monoclinic InNbO4 (indium niobate) [P2/c, monoclinic], T = 300 K by DFT (r2SCAN) => median free path (heat carriers) 38 nm, median speed (heat carriers) 3.1 km/s, median lifetime (heat carriers) 11 ps
monoclinic MgCa5S6 [C2/m, monoclinic], T = 300 K by DFT (r2SCAN) => median free path (heat carriers) 39 nm, median speed (heat carriers) 3.4 km/s, median lifetime (heat carriers) 10 ps